Relaxed structures from a DFT study of H at the coincidence interface of Ru(0001) with N-terminated TiN(111)

They can include metastable forms and reference structures, such as a clean host or a free molecule. Learned potentials proposed many of the starting structures, and made any amorphous part.

A periodic cell (HN52Ru96Ti39), relaxed in r2SCAN with the first 42 atoms held:
188
Lattice="10.8172 0 0 -5.4086 9.368 0 0 0 21.232" pbc="T T T"
Ti 9.142 0.447 17.533
Ti 2.053 4.12 17.533
Ti -0.006 6.266 17.526
Ti 2.904 6.96 17.526
Ti -2.039 8.423 17.533
Ti 0.849 9.133 17.526
Ti 4.146 1.973 17.613
Ti 7.047 2.635 17.568
Ti -0.863 3.334 17.613
Ti 4.995 4.84 17.568
Ti -2.886 5.515 17.568
Ti 5.872 7.684 17.613
Ti 1.249 1.207 17.658
N 6.658 4.33 18.434
N 5.812 1.442 18.498
N 8.687 2.13 18.496
N 3.737 3.673 18.496
N -1.236 5.042 18.498
N 4.58 6.506 18.498
N -3.269 7.188 18.496
N 1.652 5.78 18.646
N -0.401 7.94 18.646
N 2.496 8.638 18.646
N 2.963 0.699 18.653
N 0.832 2.946 18.653
N 5.36 9.345 18.653
Ru 1.287 4.35 20.306
Ru -1.457 8.971 20.306
Ru 3.917 9.037 20.306
Ru 2.669 1.918 20.371
Ru 5.381 1.933 20.412
Ru 8.085 2.048 20.424
Ru -0.076 2.082 20.371
Ru 3.967 4.235 20.424
Ru 6.658 4.33 20.426
Ru -1.445 4.423 20.412
Ru 2.571 6.641 20.393
Ru 5.22 6.634 20.412
Ru -2.897 6.708 20.424
Ru -0.116 6.714 20.393
Ru -4.254 8.991 20.371
Ru 1.291 9.004 20.393
Ru -0.108 0.437 1.21
Ru 2.593 0.419 1.21
Ru 5.292 0.414 1.224
Ru 8.013 0.429 1.212
Ru -1.439 2.776 1.24
Ru 1.257 2.767 1.21
Ru 3.948 2.751 1.24
Ru 6.662 2.774 1.25
Ru -0.089 5.107 1.223
Ru 2.599 5.107 1.213
Ru 5.306 5.106 1.249
Ru -4.174 7.465 1.24
Ru -1.461 7.455 1.213
Ru 1.248 7.452 1.21
Ru 3.947 7.47 1.222
Ru -2.814 5.112 1.25
Ru 8.013 1.989 3.35
Ru 1.253 4.331 3.344
Ru -0.107 6.672 3.345
Ru 2.599 6.669 3.343
Ru -1.459 9.005 3.344
Ru 1.249 9.013 3.344
Ru 3.946 9.017 3.344
Ru -0.101 1.991 3.361
Ru 2.599 1.979 3.355
Ru 5.313 1.975 3.355
Ru -1.456 4.34 3.36
Ru 3.95 4.328 3.35
Ru 6.661 4.333 3.361
Ru -2.813 6.669 3.356
Ru 5.294 6.669 3.354
Ru -4.167 9.013 3.36
Ru -0.105 0.421 5.498
Ru 2.6 0.432 5.5
Ru 5.297 0.418 5.52
Ru 8.003 0.424 5.516
Ru -1.462 2.761 5.501
Ru 1.242 2.768 5.5
Ru 3.915 2.756 5.479
Ru 6.68 2.752 5.482
Ru -2.803 5.106 5.508
Ru -0.107 5.104 5.524
Ru 2.588 5.12 5.513
Ru 5.308 5.15 5.486
Ru -4.16 7.452 5.501
Ru -1.457 7.451 5.518
Ru 1.246 7.453 5.515
Ru 3.954 7.453 5.523
H 5.328 3.546 6.535
Ru -0.109 1.98 7.61
Ru 2.586 1.987 7.617
Ru 7.987 1.994 7.646
Ru 1.253 4.324 7.624
Ru -2.81 6.641 7.641
Ru -4.156 9.012 7.611
Ru -1.466 9.007 7.625
Ru 3.948 9.019 7.624
Ru 5.303 1.968 7.683
Ru -1.47 4.323 7.658
Ru 6.674 4.338 7.712
Ru 3.949 4.359 7.664
Ru -0.096 6.665 7.655
Ru 2.596 6.682 7.657
Ru 5.309 6.671 7.664
Ru 1.233 9.005 7.658
Ru -0.075 0.376 9.663
Ru 5.284 0.446 9.727
Ru 7.993 0.371 9.696
Ru 2.62 0.475 9.665
Ru -1.499 2.662 9.694
Ru 1.185 2.765 9.665
Ru 3.873 2.85 9.702
Ru -0.132 5.079 9.71
Ru 2.554 5.148 9.698
Ru 1.24 7.448 9.74
Ru -4.055 7.468 9.694
Ru -1.414 7.462 9.692
Ru 3.983 7.451 9.717
Ru 6.583 2.711 9.823
Ru -2.734 5.066 9.805
Ru 5.295 5.204 9.817
N 6.658 4.33 11.295
N 5.851 1.427 11.485
N -1.236 5.09 11.487
N 1.647 5.795 11.478
N 4.545 6.484 11.487
N -0.387 7.95 11.465
N 2.493 8.63 11.473
N 10.785 0.023 11.635
N 2.92 0.694 11.634
N 8.778 2.175 11.586
N 0.863 2.914 11.636
N 3.729 3.578 11.588
N -3.344 7.246 11.583
Ti 7.531 0.96 12.535
Ti -0.392 1.718 12.515
Ti 2.511 2.378 12.516
Ti 5.421 3.095 12.503
Ti 8.354 3.884 12.499
Ti 3.302 5.266 12.535
Ti 6.207 6.028 12.502
Ti -1.669 6.777 12.536
Ti -3.776 8.902 12.512
Ti 4.601 0.233 12.561
Ti 0.424 4.603 12.555
Ti 1.25 7.457 12.582
Ti 4.135 8.166 12.555
N 4.171 1.937 13.849
N 7.071 2.659 13.809
N -0.841 3.376 13.849
N 5.003 4.813 13.809
N -2.914 5.526 13.808
N -0.004 6.256 13.831
N 2.917 6.969 13.832
N 5.829 7.683 13.847
N 0.838 9.141 13.832
N 9.156 0.479 13.858
N 1.25 1.209 13.901
N 2.073 4.096 13.859
N -2.071 8.422 13.858
Ti 5.825 1.431 15.04
Ti 8.729 2.166 15.04
Ti 3.747 3.622 15.04
Ti 6.659 4.331 15.005
Ti -1.232 5.061 15.039
Ti 1.671 5.799 15.044
Ti 4.564 6.504 15.04
Ti -3.318 7.208 15.04
Ti -0.395 7.918 15.046
Ti 2.474 8.648 15.045
Ti 2.922 0.731 15.076
Ti 0.826 2.897 15.076
Ti -5.409 9.367 15.075
N 7.496 0.964 16.242
N 5.408 3.129 16.213
N 8.326 3.85 16.212
N 3.324 5.29 16.241
N 6.243 6.017 16.212
N -1.661 6.74 16.242
N 4.581 0.248 16.257
N -0.403 1.688 16.286
N 2.49 2.4 16.285
N 0.416 4.574 16.256
N 1.25 7.454 16.268
N 4.161 8.172 16.257
N -3.748 8.907 16.286

A slab (HN52Ru96Ti39), relaxed in r2SCAN with the first 42 atoms held:
188
Lattice="10.8172 0 0 -5.4086 9.368 0 0 0 32.32" pbc="T T F"
Ti 9.144 0.447 12.426
Ti 2.055 4.119 12.426
Ti -0.004 6.265 12.419
Ti 2.906 6.959 12.419
Ti -2.037 8.423 12.426
Ti 0.85 9.132 12.419
Ti 4.148 1.972 12.506
Ti 7.049 2.635 12.461
Ti -0.861 3.333 12.506
Ti 4.997 4.84 12.461
Ti -2.885 5.514 12.461
Ti 5.874 7.683 12.506
Ti 1.251 1.207 12.551
N 6.66 4.33 13.327
N 5.814 1.442 13.391
N 8.689 2.129 13.389
N 3.739 3.672 13.389
N -1.234 5.041 13.391
N 4.582 6.506 13.391
N -3.267 7.187 13.389
N 2.965 0.698 13.546
N 0.834 2.946 13.546
N 1.654 5.78 13.539
N -0.399 7.939 13.539
N 2.498 8.637 13.539
N 5.362 9.345 13.546
Ru 1.289 4.349 15.199
Ru -1.455 8.971 15.199
Ru 3.919 9.037 15.199
Ru 2.671 1.917 15.264
Ru 5.382 1.933 15.306
Ru 8.087 2.047 15.318
Ru -0.074 2.081 15.264
Ru 3.969 4.234 15.318
Ru 6.66 4.33 15.319
Ru -1.444 4.422 15.306
Ru 2.573 6.64 15.287
Ru 5.222 6.634 15.306
Ru -2.895 6.707 15.318
Ru -0.114 6.713 15.287
Ru -4.252 8.99 15.264
Ru 1.293 9.004 15.287
H 2.899 0.734 5.442
N 2.911 0.728 6.462
N 5.822 1.432 6.508
N 8.753 2.164 6.504
N 0.849 2.889 6.519
N 3.729 3.6 6.511
N 6.653 4.32 6.496
N -1.25 5.056 6.502
N 1.666 5.768 6.498
N 4.58 6.491 6.502
N -3.338 7.225 6.511
N -0.415 7.949 6.504
N 2.505 8.654 6.498
N -5.389 9.367 6.52
Ti 4.636 0.226 7.315
Ti 7.504 0.967 7.263
Ti -0.411 1.688 7.282
Ti 2.484 2.47 7.328
Ti 5.41 3.125 7.263
Ti 8.322 3.846 7.257
Ti 0.414 4.581 7.27
Ti 3.332 5.301 7.264
Ti 6.236 5.997 7.263
Ti -1.666 6.729 7.264
Ti 1.26 7.449 7.255
Ti 4.157 8.169 7.271
Ti -3.787 8.847 7.329
N 9.161 0.489 8.791
N 1.26 1.205 8.814
N 4.15 1.922 8.793
N 7.075 2.651 8.783
N -0.826 3.36 8.793
N 2.083 4.079 8.786
N 5 4.805 8.781
N -2.912 5.532 8.783
N -0.001 6.248 8.774
N 2.917 6.971 8.771
N 5.835 7.701 8.787
N -2.084 8.427 8.791
N 0.829 9.137 8.768
Ti 2.913 0.731 9.947
Ti 5.811 1.439 9.933
Ti 8.737 2.157 9.918
Ti 3.744 3.619 9.933
Ti 6.662 4.331 9.889
Ti -1.226 5.038 9.918
Ti 1.674 5.777 9.912
Ti 4.582 6.521 9.922
Ti -3.308 7.214 9.935
Ti -0.405 7.914 9.922
Ti 2.476 8.652 9.912
Ti 0.001 0.009 9.962
Ti 0.827 2.879 9.963
N 4.579 0.24 11.145
N 7.492 0.962 11.127
N 5.408 3.125 11.11
N 8.33 3.847 11.108
N 0.424 4.572 11.143
N 3.327 5.293 11.125
N 6.241 6.017 11.109
N -1.658 6.732 11.128
N 1.252 7.451 11.139
N 4.159 8.175 11.142
N -0.406 1.689 11.178
N 2.496 2.401 11.178
N -3.748 8.901 11.179
Ru -0.104 0.438 17.336
Ru 2.595 0.418 17.337
Ru 5.296 0.415 17.346
Ru 8.018 0.431 17.336
Ru 1.262 2.766 17.337
Ru -0.084 5.107 17.347
Ru 2.604 5.104 17.336
Ru -1.459 7.457 17.336
Ru 1.251 7.453 17.334
Ru 3.95 7.469 17.346
Ru -1.435 2.776 17.364
Ru 3.953 2.751 17.364
Ru 6.665 2.775 17.373
Ru -2.813 5.112 17.373
Ru 5.311 5.103 17.373
Ru -4.172 7.465 17.364
Ru -0.094 1.992 19.491
Ru 2.607 1.981 19.491
Ru 5.317 1.984 19.484
Ru 8.018 1.994 19.484
Ru -1.451 4.338 19.484
Ru 1.259 4.327 19.472
Ru 3.961 4.323 19.485
Ru 6.662 4.33 19.495
Ru -2.811 6.673 19.485
Ru -0.102 6.672 19.466
Ru 2.607 6.669 19.466
Ru 5.303 6.668 19.484
Ru -4.162 9.016 19.491
Ru -1.456 9.01 19.472
Ru 1.255 9.016 19.466
Ru 3.957 9.021 19.471
Ru -0.1 0.427 21.64
Ru 2.607 0.427 21.64
Ru 5.311 0.425 21.637
Ru 8.014 0.425 21.632
Ru -1.449 2.77 21.634
Ru 1.253 2.772 21.64
Ru 3.957 2.768 21.634
Ru 6.663 2.769 21.639
Ru -2.802 5.114 21.639
Ru -0.097 5.115 21.637
Ru 2.602 5.114 21.632
Ru 5.308 5.113 21.638
Ru -4.156 7.456 21.634
Ru -1.448 7.457 21.633
Ru 1.253 7.454 21.626
Ru 3.955 7.455 21.636
Ru -0.099 1.989 23.771
Ru 2.604 1.989 23.771
Ru 5.309 1.989 23.768
Ru 8.015 1.989 23.768
Ru -1.451 4.331 23.769
Ru 1.253 4.331 23.766
Ru 3.956 4.331 23.768
Ru 6.661 4.332 23.77
Ru -2.803 6.675 23.768
Ru -0.099 6.675 23.767
Ru 2.604 6.673 23.767
Ru 5.309 6.674 23.769
Ru -4.156 9.016 23.771
Ru -1.451 9.015 23.766
Ru 1.254 9.015 23.767
Ru 3.957 9.015 23.767
Ru -0.097 0.428 25.817
Ru 2.606 0.43 25.817
Ru 5.313 0.426 25.814
Ru 8.015 0.427 25.814
Ru -1.449 2.771 25.813
Ru 1.253 2.77 25.816
Ru 3.959 2.769 25.813
Ru 6.663 2.769 25.812
Ru -2.801 5.114 25.812
Ru -0.097 5.116 25.814
Ru 2.605 5.113 25.814
Ru 5.309 5.113 25.812
Ru -4.155 7.455 25.813
Ru -1.449 7.456 25.814
Ru 1.254 7.454 25.812
Ru 3.955 7.454 25.814

A slab (HN52Ru96Ti39), relaxed in r2SCAN with the first 42 atoms held:
188
Lattice="10.8172 0 0 -5.4086 9.368 0 0 0 32.32" pbc="T T F"
Ti 9.144 0.447 12.426
Ti 2.055 4.119 12.426
Ti -0.004 6.265 12.419
Ti 2.906 6.959 12.419
Ti -2.037 8.423 12.426
Ti 0.85 9.132 12.419
Ti 4.148 1.972 12.506
Ti 7.049 2.635 12.461
Ti -0.861 3.333 12.506
Ti 4.997 4.84 12.461
Ti -2.885 5.514 12.461
Ti 5.874 7.683 12.506
Ti 1.251 1.207 12.551
N 6.66 4.33 13.327
N 5.814 1.442 13.391
N 8.689 2.129 13.389
N 3.739 3.672 13.389
N -1.234 5.041 13.391
N 4.582 6.506 13.391
N -3.267 7.187 13.389
N 2.965 0.698 13.546
N 0.834 2.946 13.546
N 1.654 5.78 13.539
N -0.399 7.939 13.539
N 2.498 8.637 13.539
N 5.362 9.345 13.546
Ru 1.289 4.349 15.199
Ru -1.455 8.971 15.199
Ru 3.919 9.037 15.199
Ru 2.671 1.917 15.264
Ru 5.382 1.933 15.306
Ru 8.087 2.047 15.318
Ru -0.074 2.081 15.264
Ru 3.969 4.234 15.318
Ru 6.66 4.33 15.319
Ru -1.444 4.422 15.306
Ru 2.573 6.64 15.287
Ru 5.222 6.634 15.306
Ru -2.895 6.707 15.318
Ru -0.114 6.713 15.287
Ru -4.252 8.99 15.264
Ru 1.293 9.004 15.287
N 0.006 0.008 6.517
N 2.911 0.729 6.517
N 5.824 1.448 6.505
N 8.743 2.166 6.507
N 0.835 2.884 6.517
N 3.744 3.607 6.507
N 6.659 4.33 6.499
N -1.245 5.047 6.505
N 1.667 5.767 6.502
N 4.581 6.494 6.505
N -3.326 7.216 6.507
N -0.417 7.935 6.503
N 2.502 8.655 6.503
Ti 1.251 7.452 7.243
Ti 4.575 0.246 7.26
Ti 7.489 0.969 7.253
Ti -0.415 1.687 7.272
Ti 2.499 2.409 7.272
Ti 5.41 3.131 7.252
Ti 8.322 3.848 7.252
Ti 0.421 4.567 7.26
Ti 3.334 5.292 7.253
Ti 6.245 6.011 7.252
Ti -1.662 6.728 7.253
Ti 4.165 8.176 7.26
Ti -3.741 8.892 7.272
N 9.162 0.487 8.803
N 1.251 1.207 8.825
N 4.157 1.929 8.804
N 7.077 2.651 8.793
N -0.827 3.363 8.804
N 2.08 4.084 8.803
N 4.997 4.807 8.793
N -2.913 5.531 8.793
N 0.001 6.249 8.787
N 2.918 6.971 8.787
N 5.832 7.698 8.804
N -2.081 8.418 8.803
N 0.834 9.136 8.787
Ti 0.008 0.006 9.946
Ti 2.912 0.731 9.946
Ti 5.809 1.436 9.916
Ti 8.737 2.156 9.917
Ti 0.832 2.884 9.946
Ti 3.739 3.617 9.917
Ti 6.659 4.33 9.888
Ti -1.226 5.04 9.916
Ti 1.672 5.783 9.905
Ti 4.578 6.513 9.916
Ti -3.315 7.215 9.917
Ti -0.405 7.922 9.905
Ti 2.485 8.651 9.905
N 4.577 0.24 11.143
N 7.492 0.962 11.126
N 5.406 3.124 11.11
N 8.33 3.847 11.11
N 0.425 4.571 11.142
N 3.326 5.293 11.126
N 6.242 6.018 11.11
N -1.657 6.735 11.126
N 1.251 7.452 11.138
N 4.159 8.178 11.142
N -0.404 1.688 11.176
N 2.495 2.399 11.176
N -3.747 8.902 11.176
Ru -0.108 0.437 17.337
Ru 2.591 0.417 17.336
Ru 5.292 0.413 17.347
Ru 8.014 0.429 17.336
Ru 1.258 2.764 17.336
Ru -0.088 5.106 17.348
Ru 2.599 5.103 17.336
Ru -1.463 7.456 17.337
Ru 1.248 7.452 17.334
Ru 3.946 7.468 17.347
Ru 3.948 2.748 17.364
Ru -1.438 2.775 17.365
Ru 6.663 2.774 17.372
Ru -2.816 5.112 17.373
Ru 5.307 5.103 17.372
Ru -4.176 7.464 17.364
Ru -0.102 1.99 19.494
Ru 2.596 1.976 19.487
Ru 5.309 1.976 19.481
Ru 8.013 1.99 19.481
Ru -1.459 4.335 19.485
Ru 1.251 4.325 19.473
Ru 3.948 4.323 19.481
Ru 6.658 4.33 19.492
Ru -2.817 6.67 19.486
Ru -0.11 6.67 19.469
Ru 2.598 6.667 19.467
Ru 5.295 6.669 19.481
Ru -4.17 9.013 19.493
Ru -1.464 9.006 19.473
Ru 1.247 9.013 19.467
Ru 3.949 9.018 19.474
Ru -0.112 0.423 21.643
Ru 2.595 0.425 21.644
Ru 5.298 0.411 21.637
Ru 8.002 0.422 21.636
Ru 3.914 2.746 21.615
Ru 6.682 2.746 21.62
Ru -1.462 2.765 21.638
Ru 1.243 2.767 21.644
Ru -2.805 5.115 21.639
Ru -0.109 5.109 21.642
Ru 2.582 5.114 21.632
Ru 5.295 5.144 21.619
Ru -4.17 7.451 21.638
Ru -1.462 7.453 21.638
Ru 1.242 7.451 21.632
Ru 3.944 7.45 21.641
H 5.296 3.546 22.662
Ru -0.113 1.986 23.776
Ru 2.583 1.98 23.782
Ru 5.295 1.954 23.798
Ru 8.008 1.98 23.78
Ru -1.467 4.326 23.774
Ru 1.24 4.327 23.772
Ru 3.915 4.342 23.797
Ru 6.673 4.342 23.799
Ru -2.819 6.668 23.774
Ru -0.113 6.67 23.772
Ru 2.591 6.666 23.773
Ru 5.295 6.678 23.78
Ru -4.168 9.01 23.776
Ru -1.465 9.013 23.772
Ru 1.238 9.012 23.773
Ru 3.941 9.01 23.771
Ru -0.113 0.423 25.822
Ru 2.591 0.427 25.825
Ru 5.297 0.419 25.833
Ru 7.999 0.424 25.823
Ru -1.467 2.765 25.822
Ru 1.24 2.765 25.825
Ru 3.932 2.758 25.83
Ru 6.659 2.757 25.829
Ru -2.815 5.111 25.831
Ru -0.113 5.113 25.819
Ru 2.586 5.109 25.833
Ru 5.294 5.12 25.829
Ru -4.173 7.448 25.822
Ru -1.463 7.449 25.819
Ru 1.237 7.448 25.817
Ru 3.942 7.446 25.822
